DFT results

According to r²SCAN shifted to the HSE06 gap, monoclinic FH$_2$Na$_3$ (#15) has a RI (589 nm, ⊥ bc plane) of 1.56, a n (E ∥ b, λ = 589 nm) of 1.56 and a refractive index along the c axis at 589 nm of 1.57.
According to r²SCAN shifted to the HSE06 gap, SrGaOsO5 (C2/c) has a RI (589 nm, ⊥ bc plane) of 2.25, a n (E ∥ b, λ = 589 nm) of 2.29 and a refractive index along the c axis at 589 nm of 3.20.
At the r²SCAN+rVV10 shifted to the HSE06 gap level, Ni(NH3)4(SCN)2 (C2/m) shows a n (E ∥ b, λ = 589 nm) of 1.59, a principal refractive index at 589 nm (axis inclined 35° to c) of 1.60 and a n(589 nm) at 47° from the a axis of 2.00.
According to r²SCAN+rVV10 shifted to the HSE06 gap, C12H4O2S5 (P-1) has a n(589 nm) at 4° from the a axis of 1.69, a n(589 nm) at 36° from the b axis of 2.31 and a principal refractive index at 589 nm (axis inclined 37° to c) of 3.17.
At the r²SCAN+rVV10 shifted to the HSE06 gap level, trigonal Mn$_2$O$_8$Zn (#147) shows a n$_{⊥c}$ (λ = 589 nm) of 2.63 and a refractive index along the c axis at 589 nm of 2.69.
According to r²SCAN+rVV10 shifted to the HSE06 gap, tetragonal BiEu$_2$K$_2$Sb (#99) has a n$_{⊥c}$ (λ = 589 nm) of 2.17 and a refractive index along the c axis at 589 nm of 2.46.
At the r²SCAN+U shifted to the HSE06 gap level, orthorhombic Fe$_2$MgO$_5$ (#63) shows a n$_a$(589 nm) of 2.36, a n (E ∥ b, λ = 589 nm) of 2.56 and a refractive index along the c axis at 589 nm of 2.29.
At the r²SCAN+rVV10 shifted to the HSE06 gap level, triclinic Ba$_2$GaLaSe$_5$ (#2) shows a n(589 nm) at 31° from the a axis of 2.53, a principal refractive index at 589 nm (axis inclined 46° to c) of 2.54 and a n (E ∥ b, λ = 589 nm) of 2.59.
At the r²SCAN+rVV10 shifted to the HSE06 gap level, AgInZrTe3 (P21/m) shows a principal refractive index at 589 nm (axis inclined 4° to c) of 3.92, a n (E ∥ b, λ = 589 nm) of 3.98 and a n (λ = 589 nm, E nearly ⊥ bc) of 4.08.
According to r²SCAN shifted to the HSE06 gap+SOC, IrTe6Br3 (R-3c) has a n$_{⊥c}$ (λ = 589 nm) of 4.27 and a refractive index along the c axis at 589 nm of 4.95.
According to r²SCAN shifted to the HSE06 gap, Cu2O(AsO4) (Pc) has a n (E ∥ b, λ = 589 nm) of 2.38, a refractive index at 589 nm for light polarized nearly perpendicular to the ab plane of 2.99 and a n(589 nm) at 5° from the a axis of 3.12.
According to r²SCAN+rVV10 shifted to the HSE06 gap, tetragonal Cl$_5$FRb$_2$Tc (#107) has a n$_{⊥c}$ (λ = 589 nm) of 1.89 and a refractive index along the c axis at 589 nm of 1.79.
According to r²SCAN shifted to the HSE06 gap, ThV4O12 (I41/acd) has a n$_{⊥c}$ (λ = 589 nm) of 2.11 and a refractive index along the c axis at 589 nm of 2.09.
At the r²SCAN+rVV10 shifted to the HSE06 gap level, triclinic C$_2$H$_6$N$_8$O$_4$ (#2) shows a n(589 nm) at 27° from the a axis of 1.43, a principal refractive index at 589 nm (axis inclined 34° to c) of 1.87 and an index of refraction at 589 nm for light polarized almost perpendicular to the ac-plane of 1.92.
According to r²SCAN shifted to the HSE06 gap, tetragonal BaKNpO$_4$ (#107) has a n$_{⊥c}$ (λ = 589 nm) of 1.90 and a refractive index along the c axis at 589 nm of 1.97.
At the r²SCAN+rVV10 shifted to the HSE06 gap level, orthorhombic F$_2$HOP (#61) shows a n$_a$(589 nm) of 1.47, a n (E ∥ b, λ = 589 nm) of 1.46 and a refractive index along the c axis at 589 nm of 1.45.
According to r²SCAN shifted to the HSE06 gap, monoclinic Ca$_2$F$_8$Rh (#12) has a n(589 nm) at 16° from the b axis of 1.58, a n(589 nm) at 32° from the a axis of 1.68 and a principal refractive index at 589 nm (axis inclined 12° to c) of 1.90.
According to r²SCAN+U shifted to the HSE06 gap, K2MoF6 (P-3m1) has a n$_{⊥c}$ (λ = 589 nm) of 1.58 and a refractive index along the c axis at 589 nm of 1.55.
At the r²SCAN shifted to the HSE06 gap level, monoclinic Bi$_7$O$_{18}$Ta$_3$ (#12) shows a n(589 nm) at 27° from the a axis of 2.37, a n (E ∥ b, λ = 589 nm) of 2.42 and a principal refractive index at 589 nm (axis inclined 31° to c) of 2.43.
According to r²SCAN shifted to the HSE06 gap, Li3Ce2ScSe6 (C2/m) has a refractive index n for 589 nm light polarised normal to (001) of 2.27, a n$_a$(589 nm) of 2.39 and a n (E ∥ b, λ = 589 nm) of 2.39.
At the r²SCAN shifted to the HSE06 gap level, monoclinic ClDyO$_4$W (#12) shows a n (E ∥ b, λ = 589 nm) of 1.86, a principal refractive index at 589 nm (axis inclined 4° to c) of 1.96 and a n (λ = 589 nm, E nearly ⊥ bc) of 1.96.
According to r²SCAN+U+rVV10 shifted to the HSE06 gap, monoclinic Br$_2$Ni$_5$O$_{12}$Te$_4$ (#15) has a n(589 nm) at 61° from the a axis of 2.07, a n (E ∥ b, λ = 589 nm) of 2.17 and a principal refractive index at 589 nm (axis inclined 26° to c) of 2.18.
According to r²SCAN+rVV10 shifted to the HSE06 gap, C19H14FN3O3 (P-1) has a n(589 nm) at 38° from the b axis of 1.65, a n(589 nm) at 24° from the a axis of 1.84 and a principal refractive index at 589 nm (axis inclined 43° to c) of 2.11.
At the r²SCAN+rVV10 shifted to the HSE06 gap level, PuSBr (Pmmn) shows a n$_a$(589 nm) of 2.30, a n (E ∥ b, λ = 589 nm) of 2.28 and a refractive index along the c axis at 589 nm of 2.11.